{"compound": "Au₃Ag₇", "space_group": "P1̄, #2", "system": "Pt(Au) (next to 10 Ag and 2 Au), 1 out of 9", "method": "HSE", "substitution energy E_sub [eV]": 0.0}
{"compound": "YTaN₂", "space_group": "R3̄m, #166", "system": "Lu(Y), 1 out of 7", "method": "r2SCAN+rVV10", "substitution energy E_sub [eV]": -0.1}
{"compound": "WSe₆ICl₆", "space_group": "P1̄, #2", "system": "S(Se) (site 3 of 3), 1 out of 12", "method": "r2SCAN+D3(BJ)-ATM+SOC", "remark": "doubtful: it includes the strain energy of another functional's geometry", "substitution energy E_sub [eV]": 0.0}
{"compound": "ThIn2PbTe4", "space_group": "P2/m", "system": "Tl substituting for In (site 1 of 2), 1 in 8", "method": "MACE-MPA-0 (machine-learned potential)", "substitution energy E_sub [eV]": -0.4}
{"compound": "In3Te4", "space_group": "P-43m", "system": "Pb substituting for In, 1 in 12", "method": "PET-OMat-S (machine-learned potential)", "substitution energy E_sub [eV]": -0.1}
{"compound": "ordered Cd₀.₂₅Zn₀.₇₅S₀.₆₂₅Te₀.₃₇₅", "space_group": "P3m1, #156", "system": "Cu(Zn) (site 5 of 6), 1 out of 18", "method": "SevenNet-l3i5+D3(BJ) (machine-learned potential)", "substitution energy E_sub [eV]": 0.9}
{"compound": "Ag4TeSe5", "space_group": "I4/m", "system": "Bi substituting for Se (next to 5 Ag and 1 Te), 1 in 15", "method": "PET-OMat-S (machine-learned potential)", "substitution energy E_sub [eV]": 0.1}
{"compound": "B2 rhodium aluminide", "system": "Li(Al), 1 out of 16", "method": "r2SCAN+rVV10", "substitution energy E_sub [eV]": 0.6}
{"compound": "CsVCl6", "space_group": "F-43m", "system": "Sn substituting for V, 1 in 4", "method": "optPBE-vdW", "substitution energy E_sub [eV]": 2.0}
{"compound": "ordered Mg₀.₅Hg₀.₅Se", "space_group": "I4̄2d, #122", "system": "Ag(Mg), 1 out of 10", "method": "r²SCAN", "substitution energy E_sub [eV]": 3.5}
{"compound": "magnesium metasilicate post-perovskite", "space_group": "Cmcm, #63", "system": "Pb(Si), 1 out of 6", "method": "r²SCAN", "substitution energy E_sub [eV]": 7.8}
{"compound": "HfCuSn", "space_group": "I4/mmm, #139", "system": "Bi(Sn), 1 out of 10", "method": "r²SCAN", "substitution energy E_sub [eV]": 0.7}
{"compound": "SbAs₃Te₆", "space_group": "P2₁/m, #11", "system": "S(Sb), 1 out of 4", "method": "r2SCAN+D3(BJ)", "substitution energy E_sub [eV]": 1.3}
{"compound": "SrMg₄Zn", "space_group": "Pmma, #51", "system": "Ag(Mg) (next to 6 Mg, 4 Sr and 2 Zn), 1 out of 16", "method": "vdW-DF-cx", "remark": "doubtful: it includes the strain energy of another functional's geometry", "substitution energy E_sub [eV]": 0.0}
{"compound": "Zr₂IrP", "space_group": "P1̄, #2", "system": "Nb(Zr) (next to 3 Ir and 4 P), 1 out of 16", "method": "r²SCAN", "substitution energy E_sub [eV]": 1.0}
{"compound": "CsMg₄Bi₃", "space_group": "P4/mmm, #123", "system": "Zn(Mg), 1 out of 16", "method": "GGA-PBEsol", "substitution energy E_sub [eV]": 0.8}
{"compound": "pilsenite (Bi₄Te₃)", "system": "Mg(Bi) (3-fold site), 1 out of 16", "method": "GGA-PBEsol", "substitution energy E_sub [eV]": 0.4}
{"compound": "stannite copper cadmium germanium selenide", "space_group": "I4̄2m, #121", "system": "B(Ge), 1 out of 8", "method": "r2SCAN+SOC", "remark": "doubtful: it includes the strain energy of another functional's geometry", "substitution energy E_sub [eV]": 0.8}
{"compound": "CaLaCo₄Ge₄", "space_group": "P4/mmm, #123", "system": "Sr(La), 1 out of 4", "method": "PET-OMat-S (machine-learned potential)", "substitution energy E_sub [eV]": 0.8}
{"compound": "CoPtPdCu", "space_group": "P4mm, #99", "system": "Fe(Cu), 1 out of 8", "method": "GGA-PBEsol", "substitution energy E_sub [eV]": 0.1}
{"compound": "La₂PtAuZn₄", "space_group": "Amm2, #38", "system": "Cu(Pt), 1 out of 4", "method": "WC", "remark": "doubtful: it includes the strain energy of another functional's geometry", "substitution energy E_sub [eV]": 1.7}
{"compound": "CsSiP₂O₇F", "space_group": "P2₁, #4", "system": "Ge(P) (site 2 of 2), 1 out of 8", "method": "GGA-PBEsol", "substitution energy E_sub [eV]": 4.9}
{"compound": "ordered Sn₀.₃₇₅Si₀.₆₂₅", "space_group": "I4̄2m, #121", "system": "Bi(Sn) (site 2 of 2), 1 out of 15", "method": "MACE-MPA-0 (machine-learned potential)", "substitution energy E_sub [eV]": 0.7}
{"compound": "TiPdSi", "space_group": "Pnma, #62", "system": "Bi(Ti), 1 out of 8", "method": "r²SCAN", "substitution energy E_sub [eV]": 4.2}